First-principles data

PET-MAD-S 1.6 (machine-learned potential) predicts that PdCd3 (Pm-3m) (on the lattice of ZrCd3) has a compression modulus of 49 GPa. AM05 predicts that rhombohedral CoNi3Si4 (R3) has a calculated energy gap of 0.00 eV. HSEsol predicts that tetragonal Ga2PSb (P-4m2) (under biaxial strain of +3% in the (001) plane) has a calculated smallest direct gap of 0.678 eV. PBEsol gives tetragonal InAlSb2 (P-4m2) a calculated energy gap of 0.48 eV.